Simulation summary

clean Cu(111), surface Cu atom (bonded to 9 Cu, and to Br of the adsorbate; level with the adsorbate-free surface's top heavy atom; one of 3 alike) beside reacted BrF3 (split into Br (on Cu) and 3 × F (on Cu)), θ = 1.14 nm⁻²
functional: r2SCAN+rVV10
remark: other products may be lower
length of the shortest copper–copper bond: 2.45 Å
longest Cu–Cu bond: 2.55 Å
Cu–Br bond length to the adsorbate: 2.50 Å